First-principles data

Q: What does r2SCAN+rVV10 give for a free-standing (101) film of 5 cation layers cut from monoclinic (P21/c) ZrO2 (bare) (remark: not checked against measurements)?
A: The ⟨M–O⟩ bond length of 2-coordinated surface O atoms is 1.99 Å, the average Bader charge of surface O_2c is -1.27 e, the ⟨M–O⟩ bond length of 3-coordinated surface O atoms is 2.14 Å, the average Bader charge of surface O_3c is -1.32 e, the ⟨M–O⟩ bond length of 4-coordinated surface O atoms is 2.18 Å and the average Bader charge of surface O_4c is -1.37 e.

Task: estimate the r2SCAN ΔSCF on r2SCAN+rVV10 geometries result for a C atom (in C2H5; bonded to 2 H and C, and to Ga of the surface) of reacted AlEt3 (split into C4H10Al (on O) and C2H5 (on Ga)) on amorphous InGaZnO4 with 6.9 OH per nm² (coverage 0.86 per nm²) (remark: its lab check passed, but had no case like this; one small patch, and a learned potential made the glass; the surface is metastable, as it has a lower form; other products may be lower).
Answer: C 1s core-level binding energy (CLBE, from the surface's pre-adsorption vacuum level, aligned to one measured peak) 288.85 eV

Q: What does r2SCAN+rVV10 give for wurtzite AlN co-doped with Be (25% of cation sites) and Ge (25% of cation sites) (zero pressure, one Al24Be12Ge12N48 SQS)?
A: The κ⊥ (static, perpendicular to c, fixed strain) is 9.15 and the static k value along c at fixed strain is 10.26.

Q: What does RPBE on rescaled r2SCAN geometries give for N trapped at a vacancy in Nb (Im-3m) (N next to 6 Nb) (remark: not checked against measurements)?
A: The binding energy of interstitial nitrogen to the vacancy excluding ZPE (positive for attraction) is 0.26 eV and the N–vacancy binding energy (relative to interstitial N, positive for attraction, with r2SCAN ZPE correction) is 0.27 eV.

Task: estimate the B2GP-PLYP-D3(BJ)//ωB97X-D3(BJ) result for gaseous C5Me5⁺ (triplet, cation of: pentamethylcyclopentadienyl radical) (remark: the singlet is spin-contaminated, so the true gap is probably about twice this).
Answer: singlet–triplet electronic energy gap (ES − ET) 0.32 eV

Task: estimate the r2SCAN-D4/SMD//B3LYP-D4 result for the aqueous wet-etch step in which water, with help from NH3, breaks the Si-F bond of the fluorinated SiO2 model cluster Si(OSiH3)3-F (3 additional explicit H₂O, etchant at 1 mol L⁻¹, associative reaction path) (remark: this method missed its lab check).
Answer: ΔG‡ at 25 °C (maximum rise in G from the reactants or any prior minimum) 45.4 kJ mol⁻¹ and log10 of the Eyring rate constant per bond (s⁻¹) at 25 °C and 1 M etchant 4.8

Q: What does LC-ωPBE-D3(BJ)/SMD//B3LYP-D4 give for the aqueous cleavage of the Si-O bond of SiF3-OSO2OH (a cluster model of SiO2 in sulfuric acid) by HF with H3O⁺ (3 extra explicit H2O, [preassociated etchant] = 1 M, associative mechanism) (remark: this method missed its lab check; the change with temperature is unreliable)?
A: The log10(k_Eyring/s⁻¹) per bond at 80 °C with 1 mol/L pre-associated etchant is 9.0.

Task: estimate the DFT (PBEsol) result for Al on Hf's site in a stack of amorphous HfO2 between Pt(111) electrodes (N = 9.9×10¹³ cm⁻², a-HfO2 site coordinated to 6 O, 3.1 Å from the electrode's outermost plane at interface 1) (remark: one site in one model; only its sign was checked against measurements).
Answer: ΔΦB,n (> 0 when the effective work function increases) 0.14 eV

Task: estimate the ωB97M-V//ωB97X-D3(BJ) result for the gas-phase ligand exchange MoCp(CO)2(NO) + AlH3 → MoH(CO)2(NO) + AlH2Cp (remark: not checked against measurements; one step's saddle wasn't found in DFT).
Answer: ΔHTS (298 K, singlet, step 1 of 2, vs. separated reactants) 30.0 kJ mol⁻¹

Task: estimate the ωB97M-V//ωB97X-D3(BJ) result for the reaction ZrF(OH)3(g) + e⁻ → Zr(OH)3⁺(g) + F(g) + 2e⁻ (remark: not checked against measurements).
Answer: thermodynamic energy threshold E_thr at 0 K 13.02 eV

Q: What does HSE06 ΔSCF give for a Si atom (bonded to 3 O at 1.64 to 1.65 Å and 1 Si at 2.41 Å; 1.4 Å from the defect's centre; 0.8 Å into the amorphous SiO2 from the interface) at an O vacancy (charge 0; 2.1 Å into the amorphous SiO2 from the interface) in a stack of orthorhombic Hf0.5Zr0.5O2(100) on amorphous SiO2 (remark: atoms' shifts narrowly missed their lab check; one small model of the interface; the alloy is an ordered stand-in; the frozen core made Si's shifts 12% too large in test molecules)?
A: The EB(Si 2p, with defect) − EB(Si 2p, same atom without defect) is -0.49 eV.

Task: estimate the harmonic transition-state theory on optB88-vdW//rev-vdW-DF2 result for the carbon-depositing step CCCC* → CCC* + C* on aluminum-terminated RuAl(100) (remark: the same calculation in rev-vdW-DF2 missed its lab check on barriers).
Answer: log10 of the forward rate coefficient in s⁻¹ at 200 °C -7.0, log10 of the forward rate coefficient in s⁻¹ at 300 °C -3.5, log10 of the forward rate coefficient in s⁻¹ at 400 °C -1.0 and log10 of the site-normalized backward rate constant in s⁻¹ at unit coverages, 300 °C 5.1